DFT results

According to DFT (LDA), GaAl₂N₃ (P3m1) (biaxial ε∥ = +1.5%, (10-10) plane) (remark: doubtful) has a harmonic mean of the directional hole effective masses of 0.564 m₀. At the r²SCAN+D3(BJ) level, ferroelectric lithium niobate (R3c) (-1% uniaxial strain parallel to [1-100]) shows a harmonic mean of the directional hole effective masses of 1.907 m₀.